Relaxed structures from a DFT study of interstitial H at the P core of the Lomer edge dislocation in GaP (F-43m)

They can include metastable forms and reference structures, such as a clean host or a free molecule. Learned potentials proposed many of the starting structures, and made any amorphous part.

The defect in the dipole's cell (Ga280HP280, net moment 1 μB), relaxed in r2SCAN:
561
Lattice="19.1433 -19.3605 -1.9294 19.1434 19.3605 1.9258 0 0 15.4207" pbc="T T T"
Ga 19.17 -17.299 -0.003
P 17.365 -15.866 -0.002
P 21.19 -15.91 -0.002
Ga 19.655 -11.766 0
Ga 23.506 -11.783 0.01
Ga 15.907 -11.669 -0.001
Ga 12.147 -11.51 -0.003
P 21.594 -10.383 0
P 25.501 -10.444 0.003
P 10.208 -10.256 -0.002
P 14.076 -10.26 -0.002
P 17.818 -10.334 0
Ga 8.292 -6.414 -0.001
Ga 12.116 -6.414 -0.001
Ga 15.869 -6.31 -0.001
Ga 19.589 -6.219 -0.002
Ga 23.446 -6.206 -0.002
Ga 31.297 -6.159 0.013
Ga 27.373 -6.126 -0.002
P 10.204 -5.16 -0.001
P 6.456 -5.022 -0.001
P 13.953 -5.025 0
P 17.654 -4.839 -0.002
P 21.465 -4.826 -0.002
P 25.35 -4.77 -0.003
P 33.309 -4.822 0.029
P 29.342 -4.664 -0.001
Ga 8.996 -1.189 -0.001
Ga 11.417 -1.19 -0.001
Ga 5.325 -0.788 -0.003
Ga 15.088 -0.791 -0.001
Ga 1.468 -0.705 -0.005
Ga 18.944 -0.715 -0.002
Ga 22.828 -0.67 -0.002
Ga 35.85 -0.677 -0.013
Ga 26.779 -0.576 -0.003
Ga 31.906 -0.587 -0.004
P 18.787 -18.645 1.926
Ga 17.585 -14.505 1.926
Ga 21.399 -14.547 1.925
P 23.41 -13.194 1.925
P 19.544 -13.136 1.926
P 15.836 -12.994 1.926
Ga 10.207 -8.966 1.927
Ga 14.065 -8.967 1.926
Ga 17.82 -8.993 1.926
Ga 21.596 -8.992 1.926
Ga 25.489 -9.013 1.926
P 8.272 -7.705 1.927
P 12.139 -7.704 1.927
P 15.944 -7.624 1.927
P 19.686 -7.587 1.926
P 23.529 -7.609 1.925
P 27.419 -7.56 1.926
Ga 10.205 -3.88 1.927
Ga 6.574 -3.713 1.927
Ga 13.835 -3.716 1.927
Ga 17.462 -3.483 1.926
Ga 21.282 -3.451 1.925
Ga 25.22 -3.372 1.925
Ga 33.469 -3.384 1.925
Ga 29.345 -3.23 1.925
P 8.449 -2.426 1.926
P 11.961 -2.428 1.927
P 4.916 -2.125 1.926
P 15.494 -2.128 1.926
P 19.282 -2.065 1.926
P 23.142 -2.032 1.925
P 35.554 -2.037 1.922
P 27.15 -1.928 1.925
P 31.545 -1.934 1.926
Ga 7.859 1.833 1.927
Ga 12.556 1.83 1.927
Ga 3.887 2.018 1.928
Ga 16.53 2.011 1.926
Ga 20.389 2.058 1.926
Ga 24.174 2.118 1.926
Ga 34.528 2.118 1.925
Ga 27.701 2.574 1.924
Ga 31.001 2.572 1.924
P 10.208 2.983 1.927
P 5.991 3.333 1.927
P 14.426 3.327 1.926
P 18.374 3.439 1.926
P 22.193 3.491 1.926
P 25.758 3.771 1.925
P 32.945 3.769 1.924
P 29.352 4.119 1.924
Ga 8.271 7.417 1.93
Ga 12.147 7.411 1.928
Ga 16.066 7.551 1.927
Ga 19.903 7.588 1.926
Ga 23.648 7.692 1.926
Ga 27.412 7.854 1.924
P 10.207 8.877 1.929
P 14.066 8.898 1.928
P 17.965 8.969 1.926
P 21.736 9.026 1.926
P 25.48 9.101 1.925
Ga 16.1 13.139 1.931
Ga 19.961 13.138 1.927
Ga 23.68 13.057 1.923
P 18.082 14.527 1.928
P 21.892 14.528 1.922
Ga 23.506 -11.784 3.841
P 25.501 -10.445 3.847
P 20.269 17.301 3.849
Ga 19.17 -17.299 3.855
P 17.365 -15.866 3.853
P 21.19 -15.91 3.853
Ga 19.655 -11.766 3.852
Ga 15.907 -11.669 3.854
Ga 12.147 -11.51 3.856
P 21.593 -10.383 3.851
P 10.208 -10.256 3.855
P 14.075 -10.261 3.854
P 17.818 -10.334 3.853
Ga 8.293 -6.414 3.855
Ga 12.117 -6.414 3.854
Ga 15.869 -6.309 3.854
Ga 19.589 -6.219 3.854
Ga 23.447 -6.206 3.853
Ga 27.377 -6.126 3.853
Ga 31.316 -6.136 3.853
P 10.205 -5.159 3.854
P 6.457 -5.022 3.854
P 13.952 -5.024 3.854
P 17.654 -4.839 3.854
P 21.466 -4.826 3.853
P 25.353 -4.77 3.853
P 33.342 -4.78 3.852
P 29.348 -4.66 3.853
Ga 8.995 -1.188 3.854
Ga 11.416 -1.189 3.854
Ga 5.322 -0.788 3.855
Ga 15.088 -0.791 3.854
Ga 1.467 -0.712 3.855
Ga 18.944 -0.714 3.854
Ga 22.829 -0.67 3.853
Ga 35.869 -0.674 3.852
Ga 26.781 -0.576 3.853
Ga 31.918 -0.579 3.852
P 7.424 0.516 3.854
P 12.988 0.514 3.854
P 3.518 0.67 3.855
P 16.894 0.665 3.853
P 20.769 0.712 3.853
P 24.656 0.785 3.853
P 34.045 0.782 3.852
P 28.23 1.293 3.853
P 30.471 1.292 3.853
Ga 10.208 4.448 3.854
Ga 6.151 4.717 3.854
Ga 14.264 4.71 3.854
Ga 18.163 4.805 3.853
Ga 21.976 4.852 3.853
Ga 25.659 5.093 3.853
Ga 33.043 5.091 3.852
Ga 29.35 5.366 3.853
P 8.247 5.967 3.854
P 12.168 5.965 3.854
P 16.153 6.154 3.854
P 20.016 6.219 3.853
P 23.722 6.366 3.853
P 27.418 6.572 3.853
P 31.284 6.571 3.852
Ga 10.2 10.315 3.86
Ga 14.071 10.326 3.856
Ga 17.961 10.357 3.856
Ga 21.734 10.365 3.853
Ga 25.487 10.396 3.852
P 16.026 11.738 3.858
P 23.608 11.74 3.851
P 12.129 11.775 3.865
P 19.866 11.769 3.854
Ga 18.271 15.906 3.852
Ga 22.089 15.882 3.852
Ga 21.441 -14.499 5.746
P 18.794 -18.631 5.798
Ga 17.583 -14.505 5.78
P 23.438 -13.168 5.766
P 19.548 -13.135 5.777
P 15.837 -12.993 5.782
Ga 10.206 -8.964 5.783
Ga 14.066 -8.968 5.782
Ga 17.822 -8.996 5.781
Ga 21.597 -8.995 5.779
Ga 25.485 -9.02 5.778
P 8.271 -7.704 5.782
P 12.14 -7.704 5.782
P 15.945 -7.625 5.781
P 19.688 -7.589 5.781
P 23.529 -7.61 5.78
P 27.416 -7.564 5.778
Ga 10.204 -3.88 5.782
Ga 6.574 -3.713 5.782
Ga 13.835 -3.715 5.782
Ga 17.462 -3.482 5.781
Ga 21.282 -3.451 5.781
Ga 25.22 -3.372 5.781
Ga 33.469 -3.384 5.779
Ga 29.345 -3.23 5.781
P 8.449 -2.426 5.782
P 11.961 -2.428 5.782
P 4.916 -2.125 5.784
P 15.494 -2.128 5.781
P 19.282 -2.065 5.781
P 23.142 -2.032 5.781
P 35.554 -2.037 5.782
P 27.15 -1.929 5.781
P 31.545 -1.934 5.778
Ga 7.859 1.832 5.782
Ga 12.556 1.83 5.782
Ga 3.886 2.018 5.782
Ga 16.53 2.011 5.781
Ga 20.389 2.058 5.781
Ga 24.174 2.118 5.781
Ga 34.528 2.118 5.778
Ga 27.701 2.574 5.781
Ga 31.001 2.572 5.781
P 10.208 2.983 5.781
P 5.991 3.333 5.781
P 14.426 3.327 5.782
P 18.374 3.439 5.781
P 22.193 3.492 5.781
P 25.758 3.771 5.78
P 32.944 3.769 5.781
P 29.352 4.119 5.781
Ga 8.268 7.412 5.779
Ga 12.146 7.409 5.781
Ga 16.067 7.549 5.781
Ga 19.904 7.586 5.781
Ga 23.649 7.692 5.78
Ga 27.411 7.855 5.781
P 10.203 8.869 5.781
P 14.066 8.894 5.781
P 17.966 8.966 5.781
P 21.737 9.025 5.78
P 25.479 9.102 5.781
Ga 16.107 13.147 5.782
Ga 19.964 13.14 5.781
Ga 23.683 13.054 5.78
P 18.087 14.533 5.781
P 21.897 14.525 5.781
Ga 19.288 -17.16 7.618
P 17.376 -15.873 7.71
P 21.275 -15.837 7.671
Ga 19.66 -11.768 7.705
Ga 23.505 -11.787 7.704
Ga 15.909 -11.67 7.711
Ga 12.147 -11.51 7.711
P 21.595 -10.384 7.707
P 25.501 -10.447 7.706
P 10.208 -10.256 7.71
P 14.077 -10.262 7.71
P 17.821 -10.336 7.709
Ga 8.292 -6.413 7.71
Ga 12.117 -6.413 7.709
Ga 15.87 -6.31 7.709
Ga 19.589 -6.221 7.708
Ga 23.446 -6.207 7.708
Ga 31.297 -6.16 7.691
Ga 27.372 -6.129 7.706
P 10.204 -5.16 7.709
P 6.456 -5.022 7.71
P 13.954 -5.025 7.708
P 17.654 -4.84 7.708
P 21.465 -4.827 7.708
P 25.35 -4.771 7.708
P 33.309 -4.823 7.676
P 29.341 -4.666 7.705
Ga 8.996 -1.188 7.71
Ga 11.417 -1.19 7.71
Ga 5.325 -0.788 7.713
Ga 15.089 -0.791 7.709
Ga 1.467 -0.705 7.715
Ga 18.944 -0.714 7.709
Ga 22.828 -0.669 7.709
Ga 35.849 -0.677 7.716
Ga 26.779 -0.576 7.708
Ga 31.906 -0.587 7.709
P 7.428 0.519 7.711
P 12.988 0.514 7.709
P 3.523 0.674 7.713
P 16.894 0.665 7.709
P 20.769 0.712 7.709
P 24.655 0.785 7.709
P 34.036 0.782 7.705
P 28.229 1.293 7.709
P 30.47 1.292 7.709
Ga 10.213 4.451 7.707
Ga 6.164 4.722 7.704
Ga 14.266 4.71 7.709
Ga 18.163 4.805 7.709
Ga 21.976 4.852 7.709
Ga 25.658 5.095 7.706
Ga 33.048 5.084 7.714
Ga 29.353 5.364 7.71
P 8.255 5.971 7.707
P 12.171 5.966 7.709
P 16.154 6.155 7.709
P 20.016 6.219 7.709
P 23.72 6.368 7.707
P 27.42 6.571 7.709
P 31.288 6.566 7.71
Ga 10.199 10.314 7.703
Ga 14.071 10.326 7.707
Ga 17.96 10.357 7.707
Ga 21.734 10.365 7.708
Ga 25.487 10.396 7.709
P 16.026 11.737 7.705
P 23.607 11.74 7.71
P 12.128 11.774 7.698
P 19.866 11.769 7.708
Ga 18.271 15.906 7.711
Ga 22.089 15.882 7.71
P 20.269 17.301 7.713
P 19.249 -18.32 9.637
Ga 17.593 -14.508 9.636
Ga 21.429 -14.511 9.636
P 23.433 -13.177 9.636
P 19.55 -13.134 9.636
P 15.842 -12.998 9.637
Ga 10.206 -8.964 9.637
Ga 14.066 -8.967 9.637
Ga 17.823 -8.996 9.636
Ga 21.597 -8.995 9.636
Ga 25.486 -9.019 9.635
P 8.271 -7.704 9.638
P 12.139 -7.704 9.637
P 15.946 -7.626 9.636
P 19.688 -7.589 9.636
P 23.529 -7.611 9.635
P 27.416 -7.563 9.635
Ga 10.203 -3.88 9.636
Ga 6.57 -3.712 9.636
Ga 13.837 -3.718 9.635
Ga 17.462 -3.483 9.636
Ga 21.281 -3.452 9.636
Ga 25.216 -3.373 9.636
Ga 33.409 -3.444 9.595
Ga 29.333 -3.232 9.634
P 8.447 -2.425 9.638
P 11.963 -2.432 9.635
P 4.912 -2.122 9.643
P 15.494 -2.129 9.636
P 19.281 -2.065 9.636
P 35.451 -2.137 9.572
P 23.139 -2.033 9.636
P 27.143 -1.928 9.636
P 31.522 -1.948 9.629
Ga 7.882 1.838 9.634
Ga 12.559 1.83 9.637
Ga 3.925 2.029 9.628
Ga 16.53 2.011 9.636
Ga 20.388 2.059 9.636
Ga 24.174 2.12 9.636
Ga 34.537 2.089 9.641
Ga 27.697 2.58 9.633
Ga 31.006 2.562 9.645
P 10.217 2.987 9.635
P 6.017 3.342 9.634
P 14.428 3.328 9.637
P 18.374 3.439 9.637
P 22.192 3.492 9.636
P 25.754 3.775 9.633
P 32.958 3.754 9.64
P 29.358 4.115 9.637
Ga 8.272 7.416 9.635
Ga 12.147 7.411 9.636
Ga 16.066 7.551 9.636
Ga 19.903 7.588 9.636
Ga 23.649 7.692 9.636
Ga 27.412 7.854 9.636
P 10.207 8.877 9.635
P 14.066 8.897 9.636
P 17.965 8.969 9.637
P 21.737 9.025 9.636
P 25.48 9.101 9.636
Ga 16.099 13.139 9.632
Ga 19.961 13.138 9.636
Ga 23.68 13.058 9.639
P 18.081 14.527 9.635
P 21.891 14.528 9.64
P 17.377 -15.873 11.563
P 21.275 -15.836 11.601
Ga 19.66 -11.768 11.567
Ga 23.505 -11.787 11.567
Ga 15.909 -11.67 11.563
Ga 12.147 -11.51 11.563
P 21.595 -10.384 11.564
P 25.501 -10.447 11.564
P 10.208 -10.256 11.564
P 14.077 -10.262 11.563
P 17.821 -10.336 11.564
Ga 8.291 -6.412 11.565
Ga 12.116 -6.413 11.564
Ga 15.869 -6.31 11.564
Ga 19.589 -6.221 11.564
Ga 23.446 -6.207 11.563
Ga 27.373 -6.128 11.563
Ga 31.305 -6.147 11.563
P 10.203 -5.159 11.565
P 6.455 -5.021 11.565
P 13.953 -5.024 11.564
P 17.654 -4.84 11.564
P 21.465 -4.827 11.563
P 25.35 -4.771 11.563
P 33.316 -4.795 11.563
P 29.34 -4.664 11.563
Ga 9.013 -1.193 11.565
Ga 11.429 -1.197 11.565
Ga 35.56 -0.943 11.562
Ga 5.379 -0.784 11.566
Ga 15.089 -0.791 11.564
Ga 1.585 -0.71 11.566
Ga 18.943 -0.715 11.564
Ga 22.824 -0.669 11.563
Ga 26.77 -0.572 11.563
Ga 31.88 -0.598 11.563
H 37.096 0.273 11.563
P 7.463 0.525 11.565
P 12.991 0.514 11.565
P 3.6 0.686 11.566
P 16.894 0.665 11.564
P 20.766 0.713 11.564
P 24.648 0.785 11.564
P 33.983 0.755 11.562
P 28.205 1.303 11.563
P 30.449 1.278 11.563
Ga 10.215 4.452 11.565
Ga 6.167 4.722 11.565
Ga 14.266 4.711 11.564
Ga 18.163 4.806 11.564
Ga 21.976 4.852 11.564
Ga 25.659 5.094 11.563
Ga 33.049 5.085 11.563
Ga 29.353 5.364 11.563
P 8.257 5.974 11.565
P 12.171 5.968 11.565
P 16.153 6.156 11.564
P 20.016 6.22 11.564
P 23.721 6.367 11.563
P 27.42 6.571 11.563
P 31.289 6.566 11.563
Ga 10.201 10.318 11.564
Ga 14.068 10.328 11.563
Ga 17.957 10.359 11.564
Ga 21.732 10.365 11.564
Ga 25.487 10.396 11.564
P 16.021 11.74 11.563
P 23.607 11.739 11.564
P 12.13 11.782 11.561
P 19.864 11.77 11.564
Ga 18.243 15.901 11.568
Ga 22.072 15.892 11.568
P 20.244 17.317 11.577
Ga 19.288 -17.159 11.655
P 18.794 -18.631 13.475
Ga 17.583 -14.505 13.492
Ga 21.441 -14.499 13.526
P 23.438 -13.168 13.506
P 19.548 -13.135 13.495
P 15.837 -12.993 13.491
Ga 10.206 -8.964 13.491
Ga 14.066 -8.967 13.491
Ga 17.822 -8.995 13.492
Ga 21.597 -8.995 13.492
Ga 25.485 -9.019 13.493
P 8.271 -7.704 13.492
P 12.139 -7.704 13.491
P 15.945 -7.625 13.492
P 19.687 -7.589 13.492
P 23.529 -7.61 13.491
P 27.416 -7.563 13.492
Ga 10.203 -3.88 13.493
Ga 6.57 -3.713 13.493
Ga 13.837 -3.718 13.493
Ga 17.462 -3.483 13.491
Ga 21.281 -3.452 13.491
Ga 25.216 -3.372 13.49
Ga 33.409 -3.444 13.53
Ga 29.334 -3.231 13.492
P 8.447 -2.425 13.491
P 11.963 -2.432 13.495
P 4.912 -2.122 13.488
P 15.494 -2.129 13.492
P 19.281 -2.065 13.491
P 23.139 -2.032 13.491
P 27.143 -1.928 13.489
P 31.522 -1.947 13.496
Ga 7.882 1.838 13.496
Ga 12.56 1.83 13.492
Ga 3.925 2.029 13.503
Ga 16.53 2.011 13.492
Ga 20.388 2.059 13.492
Ga 24.174 2.12 13.491
Ga 34.537 2.089 13.483
Ga 27.697 2.58 13.492
Ga 31.006 2.562 13.481
P 10.217 2.988 13.494
P 6.017 3.342 13.496
P 14.427 3.328 13.492
P 18.374 3.439 13.492
P 22.192 3.492 13.492
P 25.754 3.775 13.493
P 32.958 3.754 13.485
P 29.358 4.115 13.489
Ga 8.272 7.416 13.494
Ga 12.147 7.412 13.493
Ga 16.065 7.552 13.492
Ga 19.902 7.588 13.492
Ga 23.649 7.692 13.491
Ga 27.412 7.854 13.49
P 10.207 8.878 13.493
P 14.065 8.899 13.492
P 17.964 8.969 13.492
P 21.736 9.025 13.491
P 25.48 9.101 13.491
Ga 16.09 13.143 13.492
Ga 19.958 13.14 13.492
Ga 23.679 13.058 13.491
P 18.073 14.526 13.492
P 21.89 14.527 13.491
P 35.452 -2.137 13.552
P 7.428 0.518 15.419
P 12.988 0.514 15.42
P 3.523 0.674 15.418
P 16.894 0.665 15.419
P 20.769 0.712 15.419
P 24.655 0.785 15.419
P 34.036 0.782 15.419
P 28.229 1.293 15.417
P 30.47 1.292 15.417
Ga 10.213 4.452 15.423
Ga 6.165 4.723 15.426
Ga 14.266 4.711 15.42
Ga 18.163 4.806 15.419
Ga 21.975 4.852 15.419
Ga 25.657 5.095 15.42
Ga 33.048 5.084 15.412
Ga 29.353 5.364 15.415
P 8.256 5.974 15.423
P 12.171 5.968 15.421
P 16.153 6.156 15.42
P 20.015 6.22 15.419
P 23.72 6.368 15.419
P 27.42 6.57 15.417
P 31.288 6.566 15.415
Ga 10.201 10.319 15.421
Ga 14.068 10.328 15.421
Ga 17.957 10.359 15.419
Ga 21.732 10.365 15.418
Ga 25.487 10.396 15.418
P 16.021 11.74 15.421
P 23.607 11.739 15.417
P 12.13 11.782 15.423
P 19.864 11.77 15.419
Ga 18.243 15.901 15.415
Ga 22.072 15.892 15.415
P 20.245 17.317 15.406
